Simulation summary

monoclinic GaAl2In3N6 (Cm), neutral Al vacancy defect, 36-atom cell by HSE06 => computed gap between the highest occupied and lowest unoccupied levels 0.311 eV, total magnetization of the cell 3 Bohr magnetons, maximum local spin moment 0.553 Bohr magnetons
trigonal MoSi3C4 (P3m1), neutral Si-on-Mo antisite, 32-atom cell by PBEsol => density of electronic states g(E) within roughly 0.4 eV on either side of the Fermi level 0.238 states/eV per atom
La2AlGaO6 (R-3) by PBEsol (remark: doubtful: the cell and its end members may not have kept one structure) => mixing enthalpy with respect to R-3c LaGaO3 and R-3c LaAlO3 3.876 meV per atom
tetragonal Ga2In3 (I4/mmm), Sn replacing In (12-fold site), 1 in 15 by LDA (remark: doubtful: it includes the strain energy of another functional's geometry) => ΔE_sub 0.23 eV
orthorhombic CoTiSi (001) (Pnma), 13.8 Å film by rev-vdW-DF2 => density of electronic states g(E) within roughly 0.2 eV on either side of the Fermi level 1.060 states/eV per atom
tetragonal ZnMg2As2P4 (P-42m) by r2SCAN (remark: doubtful: the cell and its end members may not have kept one structure) => mixing enthalpy with respect to P-43m Mg3As2P4 and P-43m Zn3As2P4 2.580 meV per atom
NiCu2 (Immm) by WC => Fermi-surface average of v_F 4.654 10⁵ m/s
rhombohedral Al4NiCoRu2 (R-3m), neutral Co vacancy defect, 32-atom cell by PBEsol (remark: doubtful) => density of electronic states g(E) within roughly 0.4 eV on either side of the Fermi level 0.282 states/eV per atom
monoclinic VTiTa2Se8 (C2/m) by r2SCAN => computed band-gap energy 0.00 eV
rhombohedral Ga2InAlO6 (R3) by SevenNet-0+D3(BJ) (machine-learned potential) => θ_D from elastic constants 555.1 K
rhombohedral InTe (R3m), 2D form, 1 layer by LDA => formation energy per atom -0.28 eV per atom
GaSe, Br replacing Se in a sheet, 1 in 18 by PBEsol (remark: doubtful) => work function φ 3.87 eV
orthorhombic MoWSe4 (Pmma), 2D form, 1 layer by r²SCAN+D3(BJ) => directional harmonic mean hole mass ⟨1/m_h*⟩⁻¹ 0.507 mₑ
molybdomenite (PbSeO3) by HSE06@PBE => computed band-gap energy 3.93 eV; vs measured: band gap = 3.17 eV
orthorhombic Ca3GeS (Pnma) by r²SCAN+rVV10 (remark: doubtful: it includes the strain energy of another functional's geometry) => formation energy per atom -1.36 eV per atom
LaSi2NbO8 (I-4m2), (100) surface, 10.4 Å film by SevenNet-0 (machine-learned potential) => γ_surf 0.35 J m⁻²